Calculations on gold substituting for mercury (AuHg) in hexagonal mercury monoxide (1 of 12 replaced) with r²SCAN+D3(BJ) yield a cell spin magnetic moment of 1 μB and a maximum local spin moment of 0.318 μB. With r2SCAN, we obtain for the (11-20) surface of AgInSe2 (P3m1) (4.3 Å film) a surface formation energy of 0.2 J/m^2. With TM, we obtain for the (010) surface plane of orthorhombic rhenium iron phosphide (ReFeP) (No. 62) (7.5 Å thick film) (remark: doubtful: it includes the strain energy of another functional's geometry) a surface formation energy of 3.3 J/m^2. With r2SCAN, we obtain for a neutral Al-on-P antisite (site 2 of 6) in Al2BP3 (Cm) (72-atom cell) a largest displacement magnitude among host-lattice atoms of 0.275 angstrom. With vdW-DF2, we obtain for BaMg2AgSi (I4mm) a D(E) averaged from about 0.2 eV below to about 0.2 eV above E_F of 0.448 states/eV per atom. Calculations on cubic Mn2CoAl intermetallic (No. 216) with AM05 (remark: doubtful: the moment doesn't fit the electron count, so bands are partly filled on this k-mesh) yield a maximum local spin moment of 3.040 μB. With HSEsol, we obtain for orthorhombic Rh6NiPt intermetallic (No. 65) a computed energy gap of 0.0 eV. Calculations on gold substituting for cadmium (AuCd) in rhombohedral cadmium carbodiimide (No. 166) (1 of 8 replaced) with r2SCAN yield a lattice parameter a of 3.544 angstrom, a lattice parameter c of 14.55 angstrom, a doped-site bond distance d_avg, averaged over the 6 nearest neighbours of 2.442 angstrom and a volumetric strain based on volume per atom of 0.360 %. With rVV10, we obtain for the (100) surface plane of monoclinic Sr2In3Bi2 intermetallic (No. 12) (11.2 Å thick film) a work function φ of 3.8 eV. Calculations on tetragonal AgAl3As2Se2 (No. 115) with HSE06 yield an E_f of -0.7 eV atom⁻¹. Calculations on a neutral missing tantalum atom (Va_Ta) (site 2 of 2) in trigonal vanadium tantalum niobium carbide (VTaNbC3) (No. 156) (48-atom simulation cell) with r2SCAN yield a D(E) averaged from about 0.4 eV below to about 0.4 eV above E_F of 0.358 states/eV per atom. With HSE06, we obtain for a neutral missing copper atom (VCu) in triclinic strontium lanthanum copper selenide (SrLaCuSe3) (No. 2) (36-atom simulation cell) a computed largest spacing between adjacent energy levels near the Fermi level of 1.412 eV and a computed electronic gap between occupied and empty levels of 0.000 eV. Calculations on the (110) surface plane of tetragonal TaMo intermetallic (No. 99) (6.8 Å thick film) with PET-MAD-S 1.6 (machine-learned potential) yield a surface formation energy of 2.9 J/m^2. With r2SCAN, we obtain for the (10-10) surface plane of hexagonal Sc3PtGa5 intermetallic (No. 189) (22.9 Å thick film) a work function φ of 3.8 eV. With r2SCAN, we obtain for hexagonal Y2MnGa3 intermetallic (No. 194) a net magnetic moment μ of 0.6 μ_B/atom. With r2SCAN, we obtain for the (100) surface plane of tetragonal Au2AgIn intermetallic (No. 119) (8.2 Å thick film) (remark: doubtful) a D(E) averaged from about 0.2 eV below to about 0.2 eV above E_F of 0.353 states/eV per atom. Calculations on iridium substituting for antimony (IrSb) (site 1 of 2) in weberite calcium pyroantimonate (1 of 8 replaced) with TASK yield a cell spin magnetic moment of 2 μB and a maximum local spin moment of 1.248 μB. With rVV10, we obtain for a sheet of rhombohedral Sn2HfSiO6 (No. 146) (4-layer-thick film) a cleavage energy of 0.4 J/m^2. Calculations on the (100) surface plane of monoclinic Ti2Mo3 intermetallic (No. 12) (6.3 Å thick film) with WC (remark: doubtful: it includes the strain energy of another functional's geometry) yield a surface formation energy of 2.5 J/m^2. Calculations on CoIrPt2Si2 (P-4m2) with HSE06 yield a D(E) averaged from about 0.4 eV below to about 0.4 eV above E_F of 0.368 states/eV per atom. With r2SCAN, we obtain for tin substituting for aluminum (SnAl) (site 1 of 3) in trigonal Pd13Al9 intermetallic (No. 164) (1 of 18 replaced) a D(E) averaged from about 0.4 eV below to about 0.4 eV above E_F of 0.294 states/eV per atom. With PET-OMAD-S+D3(BJ) (machine-learned potential), we obtain for a sheet of monoclinic HfPtS3Se (No. 6) (number of layers: 1) an E_f of -0.8 eV atom⁻¹. Calculations on the (100) surface plane of tetragonal barium silver antimonide (BaAg4Sb2) (No. 136) (12.7 Å thick film) with r²SCAN+SOC yield a D(E) averaged from about 0.2 eV below to about 0.2 eV above E_F of 0.269 states/eV per atom. Calculations on calcium substituting for hafnium (CaHf) (13-fold site) in tetragonal hafnium telluride (Hf5Te4) (No. 87) (1 of 15 replaced) with MVS yield a D(E) averaged from about 0.4 eV below to about 0.4 eV above E_F of 0.583 states/eV per atom. Calculations on the (100) surface plane of trirutile Ta2VO6 (7.1 Å thick film) with MGGAC (remark: not the ground state) yield a maximum local spin moment of 2.506 μB. Calculations on vanadium substituting for titanium in tetragonal ZrTi2Mo intermetallic (No. 123) (1 of 16 replaced) with PBEsol+DMFT yield a highest long-lived on-site d-electron moment in the paramagnetic (PM) phase of 0.384 μB and a largest instantaneous d-shell moment m_inst of 1.916 μB. Calculations on rhombohedral aluminum zirconium carbide (Al4Zr2C5) (No. 166) with r2SCAN yield a lattice parameter a of 3.342 angstrom and a lattice parameter c of 41.02 angstrom. With PBEsol, we obtain for a neutral missing silver atom (VAg) (next to 11 Ag and 1 P) in tetragonal silver phosphide (Ag8P) (No. 139) (27-atom simulation cell) a D(E) averaged from about 0.4 eV below to about 0.4 eV above E_F of 0.307 states/eV per atom. With PBEsol, we obtain for Hf substituting for Ti in TiAu2 (I4/mmm) (1 in 9) a D(E) averaged from about 0.4 eV below to about 0.4 eV above E_F of 0.651 states/eV per atom, a degree of spin polarisation around E_F of 21.38 %, a cell spin magnetic moment of 2.667 μB and a maximum local spin moment of 0.325 μB. Calculations on a sheet of monoclinic V2Sn2S3Se5 (No. 8) (2-layer-thick film) with rVV10 yield a cleavage energy of 0.4 J/m^2. Calculations on the (11-20) surface plane of trigonal hafnium niobium aluminum carbide (Hf3NbAl2C2) (No. 156) (8.0 Å thick film) with r2SCAN yield a surface formation energy of 2.4 J/m^2. Calculations on iodine substituting for sulfur (IS) (site 1 of 6) in monoclinic CdZn7S6Se2 (No. 8) (1 of 12 replaced) with HSE06 (remark: doubtful: the cell, or its vacuum, may be too small for this result) yield a computed largest spacing between adjacent energy levels near the Fermi level of 2.153 eV.